DFT results

ZnPbP8 (P21/m) | DFT (r2SCAN) | magnetic moment per atom: 0.00 Bohr magnetons per atom
Mg31ZnO32 (P4/mmm, #123) | DFT (r2SCAN) | magnetic moment per atom: 0.00 Bohr magnetons per atom
Ir5Si3 (R-3m, #166) | DFT (r2SCAN) | magnetic moment per atom: 0.00 Bohr magnetons per atom
Rb2Ba2SbP (Cmm2) | r2SCAN+rVV10 | magnetic moment per atom: 0.00 Bohr magnetons per atom
InSnTe2 (R-3m, #166) | r2SCAN+rVV10 | magnetic moment per atom: 0.00 Bohr magnetons per atom
ZnBe4Te5 (R3m) | DFT (r2SCAN) | magnetic moment per atom: 0.00 Bohr magnetons per atom
hexagonal Ge2Sb2Te5 (P-3m1, #164) | rev-vdW-DF2 | magnetic moment per atom: 0.00 Bohr magnetons per atom
BiAl2Sn3P2S12Br (P1, #1) | r2SCAN+rVV10 | magnetic moment per atom: 0.00 Bohr magnetons per atom